Compound & Symmetry & Case & Theory & Surface energy [J/m^2] \\
\hline
Tl2Zn3Mo6O16 & R-3m & (0001) surface & r2SCAN & 0.04 \\
LaBiGa2O6(110) & Cmc2_1, No. 36 & - & r2SCAN & 0.70 \\